Calculated properties

Within HSE06 hybrid DFT, CoCuAl in I4mm (-2.4% uniaxial strain along [110]) is found to have a density of states within about 0.2 eV of the Fermi energy of 0.291 states/eV per atom and a mean Fermi speed of 6.856 10⁵ m/s.
the Y-Zn-Pd compound Y2ZnPd3 in No. 166 was studied in DFT (PBEsol), where its density of states within about 0.2 eV of the Fermi energy equals 0.512 states/eV per atom, its isotropic shear modulus μ (Hill approximation) equals 48.53 GPa, its Young's modulus (Voigt–Reuss–Hill average) equals 128.5 GPa, its elastic constant C11 equals 203.3 GPa, its elastic constant C12 equals 72.90 GPa and its elastic constant C13 equals 81.65 GPa.
the Ir-Pd-Ga compound Ir2PdGa3 in No. 123 (under +4.5% shear between [100] and [001]) was studied in r2SCAN meta-GGA, where its density of states within about 0.2 eV of the Fermi energy equals 0.219 states/eV per atom, its E(ε) − E(0) equals 4.358 meV per atom and its shear stress component equals 2.366 GPa.
Within r2SCAN meta-GGA, zirconium titanium carbide (ZrTi3C4) in No. 47 is found to have a density of states within about 0.2 eV of the Fermi energy of 0.130 states/eV per atom.
Within OFR2, the Sc-Ru-Al compound Sc2Ru2Al in No. 71 is found to have a density of states within about 0.2 eV of the Fermi energy of 0.676 states/eV per atom.
Within mBEEF, the Nb-Ru-Ir-Co compound NbRuIrCo in No. 47 is found to have a density of states within about 0.2 eV of the Fermi energy of 0.704 states/eV per atom and a mean Fermi speed of 4.449 10⁵ m/s.
alpha-IrV in No. 65 (-1.5% uniaxial strain parallel to [100]) was studied in SG4 (remark: doubtful: the average over energy may be far from the value at the Fermi level itself, and can even change the other way), where its density of states within about 0.2 eV of the Fermi energy equals 0.678 states/eV per atom.
Within OFR2, the Y-Pd compound YPd in No. 63 (+1.2% uniaxial strain parallel to [010]) is found to have a density of states within about 0.2 eV of the Fermi energy of 0.690 states/eV per atom, a mean Fermi speed of 4.701 10⁵ m/s, an E(ε) − E(0) of 0.965 meV per atom and an axial stress under uniaxial loading (tensile positive) of 0.994 GPa.
Within r2SCAN meta-GGA, the Ca-Cu-Zn compound Ca2CuZn6 in No. 164 (remark: doubtful) is found to have a density of states within about 0.2 eV of the Fermi energy of 0.386 states/eV per atom.
Within PBEsol+SOC, the Ti-Rh-Al compound TiRhAl2 in No. 99 (in the TiAgAl2 lattice) is found to have a density of states within about 0.2 eV of the Fermi energy of 0.711 states/eV per atom and a mean Fermi speed of 2.683 10⁵ m/s.
Within HSE12s, NiAs-type AlP in P63/mmc (at 2 GPa) is found to have a density of states within about 0.2 eV of the Fermi energy of 0.099 states/eV per atom.
Hg5S4Se in No. 139 was studied in r2SCAN meta-GGA, where its density of states within about 0.2 eV of the Fermi energy equals 0.411 states/eV per atom.